First-principles data

formula & space group & system & theory & remark & result \\
\hline
H2S adsorbed on InP(100)-(2×2), ending in P dimers with one H each & - & coverage 0.72 per nm², intact & r2SCAN+rVV10 & not checked against measurements & energy of adsorption, negative when adsorption is favorable -0.38 eV \\
Ga-Zn-O in the amorphous phase (Ga:Zn at. ratio 1:2) & - & Zn atom (neighbours O at 1.87, 1.93, 2.04 and 2.14 Å; nearest metal Ga at 2.83 Å; 2.54 Å from the defect) at an O vacancy (charge +2; the missing O was bonded to 1 Ga and 2 Zn; nearest metals Zn at 2.1 Å, Ga at 2.5 Å, Zn at 2.5 Å, Ga at 2.6 Å and Ga at 3.7 Å) & LAK on r2SCAN geometries & such values missed their lab check; a learned potential made the glass & zinc-67 quadrupolar coupling C_Q 28.5 MHz; asymmetry parameter of the nuclear quadrupole interaction 0.81 \\
monoclinic CoSb2 & - & r2SCAN cell and atomic positions, with c > a > b & r2SCAN + Boltzmann transport with a constant relaxation time & this method missed its lab check on Hall coefficients for a constant mean free path; a component's sign depends on the scattering that is assumed & directional mean of the ordinary Hall coefficient for ωcτ ≪ 1 at 295 K (RH < 0 for electrons) 149 ×10⁻¹⁰ m³/C \\
(B, Ta) co-doped anatase TiO2 (1 B_Ti + 1 Ta_Ti in 8 f.u.) & - & minimum-energy configuration among those examined, symmetry P1, at zero applied stress, ideal anatase axes ordered a ≤ b & DFT-PBEsol & not checked against measurements; includes local shifts around the defects & average a-axis polar displacement of titanium atoms 0.014 Å; mean Ti polar displacement ⟨ub⟩ 0.023 Å; mean Ti polar displacement along the c axis 0.008 Å \\
Si-Cl acid hydrolysis of SiH2(SiH3)-Cl with H3O⁺ (halogen-etched Si cluster model, aqueous) & - & 3 added explicit waters, c(etchant) = 1 mol/L, along the associative path & B3LYP-D4/C-PCM & this method missed its lab check; probably too high, as the hydronium must stay beside the bond & increase in Gibbs energy at 25 °C across the pair of points setting the barrier in ωB97M-V 73.4 kJ/mol \\
anatase TiO2 with 1 Al for Ti and 1 interstitial H in 8 formula units & - & lowest arrangement found, stress-free & HSE06 on r2SCAN+rVV10 geometries & the same calculation in r2SCAN+rVV10 missed its lab check; these methods wrongly put other TiO2 phases below rutile & total energy with respect to the rutile phase -58.6 meV per formula unit \\
gas-phase bond fission of CFBrI2 yielding CBrI2 + F & - & - & r2SCAN-D4//ωB97X-D3(BJ) & not checked against measurements & 0 K bond dissociation energy 4.19 eV \\
Nb3Cl7 & Cmce & - & optB88-vdW//rev-vdW-DF2 & not checked against measurements & ΔfG at T = 200 °C, harmonic, referenced to Nb(s) + Cl2(g) at p(Cl2) = 1 bar -1.214 eV per atom; ΔfG at T = 300 °C, harmonic, referenced to Nb(s) + Cl2(g) at p(Cl2) = 1 bar -1.155 eV per atom; ΔfG at T = 400 °C, harmonic, referenced to Nb(s) + Cl2(g) at p(Cl2) = 1 bar -1.096 eV per atom \\
Cl atom elimination from SbFCl2 upon gas-phase electron capture to leave the SbFCl⁻ anion & - & - & ωB97M-V//ωB97X-D3(BJ) & not checked against measurements; a ground state's spin is unsure & minimum energy thermochemically required for the reaction at 0 K 1.81 eV \\
the reaction CH3N* → CH3* + N* on Al/Rh-terminated RhAl(110) & - & - & RPBE//rev-vdW-DF2 & not checked against measurements & ΔE_rxn (species adsorbed separately) 0.98 eV \\
hydrogen-occupied oxygen vacancy (one H) in a-In-Ga-Zn-O, metal atomic ratio In:Ga:Zn = 4:2:3 & - & mean value over the sites & DFT-HSE06 & a learned potential made the glass; not checked against measurements; leaves out levels buried in the valence band, so may be too shallow; some of its traps are shallow in r2SCAN, and may ionise in a larger cell & occupied defect Kohn–Sham eigenvalue relative to the CBM, charge -1 -0.78 eV \\
dissociation of adsorbed SiHI3 into adsorbed SiHI2 and adsorbed I on the Ru/Si-terminated (110) surface of CsCl-type RuSi & - & - & r2SCAN+rVV10//rev-vdW-DF2 & not checked against measurements & ΔE_rxn (species adsorbed separately) -1.98 eV \\
MgIn & P4/mmm & r2SCAN structure & r2SCAN with spin–orbit coupling & - & average Fermi velocity 15.0 ×10⁵ m/s \\
interstitial H near the pseudomorphic Al0.25Ga0.75N/GaN(0001) interface & - & 0.1 Å into the Al0.25Ga0.75N from interface 2, the N face, (000-1), of GaN against Al0.25Ga0.75N, bonded to 1 Ga + 1 N at charge +1, bonded to 1 Al + 2 Ga at charge -1 & TASK & one site in one model; one charge is only metastable; the same calculation in HSE06 missed its lab check & +1/0 CTL relative to the GaN VBM 3.32 eV \\
aqueous cleavage of the B-O bond of [B(OH)F2-OSiH3]⁻ (a cluster model of borosilicate glass) by HF & - & 3 extra explicit H2O, [etchant] = 1 M, dissociative mechanism & ωB97M-V/SMD//B3LYP-D4 & this method missed its lab check; no saddle was found, so a constrained structure stands in for it & relative electronic energy of TS2 (B–F bond forming, separated reactants = 0) 27.1 kJ/mol \\
amorphous Ta2O5 with 4.7 OH per 100 Å² of surface & - & reaction C4H10O3P* + H2 → BuPO3H2 + H* at a full inhibitor layer of butylphosphonic acid (bound by BuPO3H2 + OH* → PC4H10O3* + H2O; 4.7 per nm²), A = 1.27 nm² per cell & optB88-vdW//r2SCAN+rVV10 & r2SCAN+rVV10 missed its lab check on layers' densities and losses; one patch of a glass that a learned potential made; the reference surface relaxed to a lower form; the slab has a lower form & transition-state energy relative to the adsorbed state 0.90 eV; saddle-point energy relative to the isolated reactants 0.70 eV; energy of the adsorbed products relative to the separated reactants 0.66 eV; reaction energy including product desorption, relative to the separated reactants 2.78 eV; desorption energy E_des of the gas-phase product 2.12 eV \\
Cu at an Ta site in a-Ta4N5 & - & averaged over the different sites & DFT-r2SCAN & not checked against measurements; a learned potential made the glass & ΔE_sub, reference: bulk Cu, bulk Ta 1.84 eV \\
RhCl(CO)2 on B/Rh(111) at an B precoverage of 23.8 atoms/nm² & - & in-plane cell area 1.01 nm² & optB88-vdW//rev-vdW-DF2 & the same calculation in rev-vdW-DF2 missed its lab check on clean surfaces; the surface itself rearranges; an adsorbed state may be short-lived; it may split as it lands; the layer has a lower arrangement that the search missed & Ead (negative = bound) -3.97 eV; change in adsorbate binding energy from the clean surface (positive = weakened, negative = strengthened) -0.44 eV \\
the gas-phase dissociation CoH(CO)2⁺ → Co(CO)2 + H⁺ & - & - & ωB97M-V//ωB97X-D3(BJ) & not checked against measurements; the double hybrid and the other functionals disagree & energy change on dissociation at 0 K 8.27 eV \\
4H-SiC & P63mc & Zn on C's site, 4H polytype, hexagonal (h) C site, charge +1, 3 unpaired electrons & DFT-HSE06 & its small supercell probably lowers the symmetry; from a small supercell, whose images affect the defect strongly & distance between Zn and its 3 nearest Si neighbours 2.19 Å; stretching force constant between zinc and each of its 3 nearest silicon atoms 11.8 eV/Å²; Zn–Si distance (4th nearest Si atom) 2.20 Å; Zn–Si stretching force constant for the 4th nearest Si atom 10.9 eV/Å² \\
La2C2Cl & C2/c, #15 & r2SCAN-relaxed structure, b < c < a & HSE06 + Boltzmann transport with a constant mean free path & not checked against measurements & Δρ⊥/ρ0 (orbital, averaged over three axes, Bλ = 100 T·nm) 1.0 %; Δρ⊥/ρ0 (orbital, averaged over three axes, Bλ = 1000 T·nm) 38 %; longitudinal Lorentz-force magnetoresistance Δρ/ρ0 (three-axis mean, B × mean free path = 100 T nm) 1.4 %; longitudinal Lorentz-force magnetoresistance Δρ/ρ0 (three-axis mean, B × mean free path = 1000 T nm) 39 % \\
p(2×2)-O/Ir(111) (0.25 ML, fcc hollow) & - & C atom (bonded to H, O and 2 C) of intact adsorbed iPrOH, surface concentration Γ = 0.98 nm⁻² & RPBE ΔSCF on r2SCAN+rVV10 geometries & - & C 1s core-electron binding energy (CEBE) from EF on a scale anchored to one measured line 286.13 eV \\
amorphous SiO2 surface bearing 4.1 Si-CH3 groups per square nanometer & - & etch step (*O)2Si(CH3)2 + HF(g) → (*O)2SiF(CH3) + CH4(g) (HF replacing CH3), Si site with initial bond lengths Si-O 1.64, 1.65 Å and Si-C 1.84, 1.85 Å, breaking the 1.84 Å bond, 1.45 nm² cell & transition-state theory on HSE06-D3(BJ)//r2SCAN+rVV10 with a ωB97M-V cluster correction & r2SCAN+rVV10 missed its lab check on barriers; may include the release of crowding strain; one patch of a glass that a learned potential made; one site of one small amorphous model & log10 reaction rate (s⁻¹ per free site, from gas, 1 Torr, 25 °C) -23.7; log10 reaction rate (s⁻¹ per free site, from gas, 1 Torr, 250 °C) -12.5; log10 reaction rate (s⁻¹ per free site, from gas, 1 Torr, 600 °C) -6.5; log10 k (k in s⁻¹, reaction from the adsorbed state, 25 °C) -19.9; log10 k (k in s⁻¹, reaction from the adsorbed state, 250 °C) -6.4; log10 k (k in s⁻¹, reaction from the adsorbed state, 600 °C) 0.7 \\
SiO2/4H-SiC (polar faces) & - & Si atom (bonded to 1 O at 1.61 Å and 3 C at 1.84 to 1.98 Å; 2.2 Å from the defect's centre; 0.2 Å into the 4H-SiC from the interface at the C face (000-1) of 4H-SiC) at interstitial C (charge +2; 2.3 Å into the 4H-SiC from the interface at the C face (000-1) of 4H-SiC) in a stack & r2SCAN ΔSCF on HSE06 geometries & atoms' shifts narrowly missed their lab check; one small model of the interface; the frozen core made Si's shifts 12% too large in test molecules & Si 2p XPS peak shift toward higher binding energy relative to the mean line inside defect-free 4H-SiC 2.08 eV \\